Calculated properties

formula; space group; functional; remark; E_f [eV atom⁻¹]
In3AlSb2As2; #5; r2SCAN meta-GGA; -; -0.33
Hf3GeO8; Cm; SevenNet-0 (machine-learned potential); -; -3.05
SrCaPb2O6; #123; SevenNet-l3i5+D3(BJ) (machine-learned potential); -; -1.63
HfTa2Si6; C222; PET-OMAD-S (machine-learned potential); -; -0.58
Pb2Hg2SSe3; #6; DFT (PBE); -; -0.34
SnZnO2; #156; revPBE; -; -1.06
SnW3O8; #148; PW91; doubtful: it includes the strain energy of another functional's geometry; -1.75
NaGaF4; Cmcm; DFT (PBEsol); -; -2.63
InGa2As3; #146; revTPSS; doubtful: it includes the strain energy of another functional's geometry; -0.24
Ni2NCl; #156; DFT (PBEsol); -; 0.05
BaCuNiF7; #5; PBE+U; -; -2.68
SrGaAlTe4; #23; DFT (PBE); -; -0.78